Ag$_{3}$AuSe$_{2}$ (silver gold selenide) (R32, rhombohedral) by r2SCAN shifted to the HSE06 gap -> computed absorption edge offset above E$_{g}$ 0.61 eV, direct absorption edge (α = 10 μm⁻¹) 1.89 eV, direct absorption coefficient at 589 nm 15 per μm, ideal solar cell efficiency for a 0.5 μm thick absorber with direct absorption only 11.5 %
Bi$_{2}$RuO$_{5}$ (bismuth ruthenium oxide) (P2$_{1}$/c, monoclinic) by r2SCAN shifted to the HSE06 gap -> computed absorption edge offset above E$_{g}$ 0.04 eV, direct absorption edge (α = 10 μm⁻¹) 1.99 eV, direct absorption coefficient at 589 nm 7.9 per μm, ideal solar cell efficiency for a 0.5 μm thick absorber with direct absorption only 28.0 %
K3Cd2OsO6 (C2/m) by r2SCAN shifted to the HSE06 gap -> computed absorption edge offset above E$_{g}$ 0.19 eV, direct absorption edge (α = 10 μm⁻¹) 2.73 eV, direct absorption coefficient at 589 nm 0.00 per μm, ideal solar cell efficiency for a 0.5 μm thick absorber with direct absorption only 11.3 %
PaMo2O8 (Cm) by r2SCAN shifted to the HSE06 gap -> computed absorption edge offset above E$_{g}$ 0.18 eV, direct absorption edge (α = 10 μm⁻¹) 1.98 eV, direct absorption coefficient at 589 nm 10 per μm, ideal solar cell efficiency for a 0.5 μm thick absorber with direct absorption only 24.0 %
PbGe$_{2}$O$_{6}$ (P$\bar{3}$1m, trigonal) by r2SCAN shifted to the HSE06 gap -> computed absorption edge offset above E$_{g}$ 0.13 eV, direct absorption edge (α = 10 μm⁻¹) 4.07 eV, direct absorption coefficient at 589 nm 2.2 per μm, ideal solar cell efficiency for a 0.5 μm thick absorber with direct absorption only 23.8 %
FePtSb$_{6}$ (iron platinum antimonide) (C2/m, monoclinic) by r2SCAN+rVV10 shifted to the HSE06 gap -> computed absorption edge offset above E$_{g}$ 0.30 eV, direct absorption edge (α = 10 μm⁻¹) 1.39 eV, direct absorption coefficient at 589 nm 48 per μm, ideal solar cell efficiency for a 0.5 μm thick absorber with direct absorption only 10.2 %
tungsten trioxide (Pnma, orthorhombic) by r2SCAN shifted to the HSE06 gap -> computed absorption edge offset above E$_{g}$ 0.38 eV, direct absorption edge (α = 10 μm⁻¹) 2.95 eV, direct absorption coefficient at 589 nm 0.00 per μm, ideal solar cell efficiency for a 0.5 μm thick absorber with direct absorption only 11.6 %
Hg$_{5}$O$_{4}$Br$_{2}$ (Ibam, orthorhombic) by r2SCAN shifted to the HSE06 gap -> computed absorption edge offset above E$_{g}$ 0.93 eV, direct absorption edge (α = 10 μm⁻¹) 2.75 eV, direct absorption coefficient at 589 nm 1.4 per μm, ideal solar cell efficiency for a 0.5 μm thick absorber with direct absorption only 11.9 %
Ca$_{2}$BiIrO$_{6}$ (calcium bismuth iridium oxide) (R$\bar{3}$, rhombohedral) by r2SCAN shifted to the HSE06 gap -> computed absorption edge offset above E$_{g}$ 0.13 eV, direct absorption edge (α = 10 μm⁻¹) 1.33 eV, direct absorption coefficient at 589 nm 59 per μm, ideal solar cell efficiency for a 0.5 μm thick absorber with direct absorption only 29.1 %
PdSeICl (P$\bar{1}$, triclinic) by r2SCAN+rVV10 shifted to the HSE06 gap -> computed absorption edge offset above E$_{g}$ 0.47 eV, direct absorption edge (α = 10 μm⁻¹) 2.02 eV, direct absorption coefficient at 589 nm 18 per μm, ideal solar cell efficiency for a 0.5 μm thick absorber with direct absorption only 20.3 %
C$_{20}$H$_{16}$ClNO (P$\bar{1}$, triclinic) by r2SCAN+rVV10 shifted to the HSE06 gap -> computed absorption edge offset above E$_{g}$ 0.06 eV, direct absorption edge (α = 10 μm⁻¹) 4.08 eV, direct absorption coefficient at 589 nm 0.00 per μm, ideal solar cell efficiency for a 0.5 μm thick absorber with direct absorption only 4.6 %
AgInAl4Te8 (C2) by r2SCAN+rVV10 shifted to the HSE06 gap -> computed absorption edge offset above E$_{g}$ 0.61 eV, direct absorption edge (α = 10 μm⁻¹) 2.83 eV, direct absorption coefficient at 589 nm 2.3 per μm, ideal solar cell efficiency for a 0.5 μm thick absorber with direct absorption only 19.1 %
SrCa3Si2 (Pmc21) by r2SCAN shifted to the HSE06 gap -> computed absorption edge offset above E$_{g}$ 0.14 eV, direct absorption edge (α = 10 μm⁻¹) 1.69 eV, direct absorption coefficient at 589 nm 50 per μm, ideal solar cell efficiency for a 0.5 μm thick absorber with direct absorption only 23.9 %
Cs$_{2}$MnSn$_{3}$O$_{8}$ (cesium manganese tin oxide) (R3m, rhombohedral) by r2SCAN+U shifted to the HSE06 gap -> computed absorption edge offset above E$_{g}$ 2.11 eV, direct absorption edge (α = 10 μm⁻¹) 5.08 eV, direct absorption coefficient at 589 nm 0.00 per μm, ideal solar cell efficiency for a 0.5 μm thick absorber with direct absorption only 2.7 %
CsKCa$_{2}$Sb$_{2}$ (cesium potassium calcium antimonide) (P4mm, tetragonal) by r2SCAN+rVV10 shifted to the HSE06 gap -> computed absorption edge offset above E$_{g}$ 0.30 eV, direct absorption edge (α = 10 μm⁻¹) 2.66 eV, direct absorption coefficient at 589 nm 0.00 per μm, ideal solar cell efficiency for a 0.5 μm thick absorber with direct absorption only 12.4 %
C19H10ClNO4 (Cc) by r2SCAN+rVV10 shifted to the HSE06 gap -> computed absorption edge offset above E$_{g}$ 0.00 eV, direct absorption edge (α = 10 μm⁻¹) 2.05 eV, direct absorption coefficient at 589 nm 12 per μm, ideal solar cell efficiency for a 0.5 μm thick absorber with direct absorption only 16.9 %
C16H12O3 (P21) by r2SCAN+rVV10 shifted to the HSE06 gap -> computed absorption edge offset above E$_{g}$ 0.01 eV, direct absorption edge (α = 10 μm⁻¹) 2.63 eV, direct absorption coefficient at 589 nm 0.00 per μm, ideal solar cell efficiency for a 0.5 μm thick absorber with direct absorption only 12.7 %
Na$_{4}$Dy$_{3}$ScTe$_{8}$ (sodium dysprosium scandium telluride) (R$\bar{3}$m, rhombohedral) by r2SCAN+rVV10 shifted to the HSE06 gap (remark: 4f levels left out) -> computed absorption edge offset above E$_{g}$ 0.72 eV, direct absorption edge (α = 10 μm⁻¹) 2.68 eV, direct absorption coefficient at 589 nm 0.57 per μm, ideal solar cell efficiency for a 0.5 μm thick absorber with direct absorption only 14.3 %
BaGeS$_{2}$ (Pmc2$_{1}$, orthorhombic) by r2SCAN+rVV10 shifted to the HSE06 gap -> computed absorption edge offset above E$_{g}$ 0.12 eV, direct absorption edge (α = 10 μm⁻¹) 2.11 eV, direct absorption coefficient at 589 nm 9.4 per μm, ideal solar cell efficiency for a 0.5 μm thick absorber with direct absorption only 26.7 %
Cs$_{2}$CuPuI$_{6}$ (cesium copper plutonium iodide) (C2/m, monoclinic) by r2SCAN+rVV10 shifted to the HSE06 gap -> computed absorption edge offset above E$_{g}$ 0.07 eV, direct absorption edge (α = 10 μm⁻¹) 4.46 eV, direct absorption coefficient at 589 nm 0.00 per μm, ideal solar cell efficiency for a 0.5 μm thick absorber with direct absorption only 8.4 %
Ag$_{2}$CuRhF$_{6}$ (silver copper rhodium fluoride) (P2$_{1}$/c, monoclinic) by r2SCAN shifted to the HSE06 gap -> computed absorption edge offset above E$_{g}$ 0.50 eV, direct absorption edge (α = 10 μm⁻¹) 2.02 eV, direct absorption coefficient at 589 nm 27 per μm, ideal solar cell efficiency for a 0.5 μm thick absorber with direct absorption only 16.6 %
InAm$_{2}$SbO$_{7}$ (Imma, orthorhombic) by r2SCAN shifted to the HSE06 gap -> computed absorption edge offset above E$_{g}$ 0.10 eV, direct absorption edge (α = 10 μm⁻¹) 2.69 eV, direct absorption coefficient at 589 nm 0.00 per μm, ideal solar cell efficiency for a 0.5 μm thick absorber with direct absorption only 16.3 %
Sr$_{2}$ZnBiAs (strontium zinc bismuth arsenide) (Cmc2$_{1}$, orthorhombic) by r2SCAN+rVV10 shifted to the HSE06 gap -> computed absorption edge offset above E$_{g}$ 0.88 eV, direct absorption edge (α = 10 μm⁻¹) 1.92 eV, direct absorption coefficient at 589 nm 16 per μm, ideal solar cell efficiency for a 0.5 μm thick absorber with direct absorption only 10.5 %
Rb2Hg3Te4 (Pbcn) by r2SCAN+rVV10 shifted to the HSE06 gap -> computed absorption edge offset above E$_{g}$ 0.09 eV, direct absorption edge (α = 10 μm⁻¹) 2.32 eV, direct absorption coefficient at 589 nm 2.4 per μm, ideal solar cell efficiency for a 0.5 μm thick absorber with direct absorption only 22.7 %